We ran r2SCAN+rVV10 on C11H9Cl2NO2 (P-1) and found that its EFG V_zz (N) is -11.8 ×10²¹ V/m², its N-site field-gradient asymmetry parameter is 0.76, its unsigned quadrupole coupling constant (QCC) of N is 5.85 MHz and its highest pure quadrupole resonance frequency of nitrogen is 5.51 MHz.
When monoclinic Rb3CeY2Te6 (C2/m, monoclinic) is calculated with r2SCAN+rVV10, the EFG V_zz (Y) is 0.28 ×10²¹ V/m² and the Y-site field-gradient asymmetry parameter is 0.24.